DFT results

At the r²SCAN level, Sc2Nb2F13 [P-1] shows a shear elastic modulus of 31 GPa and a Young's modulus of elasticity of 69 GPa. According to r²SCAN, a NiPtSi(112) slab [No. 62] (spin-restricted) has a surface formation energy of 1.66 J m-2. According to r²SCAN, the (111) surface of VPt3 [Pm-3m] has a work function φ of 5.33 eV. At the r²SCAN level, EuHf3N5 [No. 63] (remark: the magnetic order is undecided) shows a total magnetic moment per atom of 0.67 μB per atom. According to a hydrogen-like model (on r²SCAN+rVV10's band mass), Na on Sn's site in Sn2TeI2 [R-3m] (remark: a hydrogen-like estimate) has an acceptor ionization energy of 0.00 eV and an energy separation between the deepest defect level and the nearest band edge of 0.00 eV. According to r²SCAN+rVV10, a HgBe2Te3(010) slab [No. 9] has an ionization energy of 5.29 eV. At the r²SCAN level, Ti9O17 [No. 12] (remark: the magnetic order is undecided) shows a maximum atomic magnetic moment μ_max of 0.06 μB, a magnetization of 0.01 T, an absolute value of the spin polarization at EF of 17 % and an E(lowest non-FM order) − E(FM) of 0.0 meV per magnetic atom. According to r²SCAN, a Lu2Y5Ni2(100) slab [No. 15] (remark: on (100), next to Y) has a r2SCAN CH4(g) dissociative chemisorption barrier of 0.56 eV, a r²SCAN barrier height ΔE‡ for dissociating adsorbed CH4 of 0.69 eV, a DFT-r2SCAN transition-state energy for bond cleavage in CH4 of 0.56 eV and an energy of dissociatively adsorbed CH4 with adjacent fragments, using the r²SCAN functional of -1.17 eV.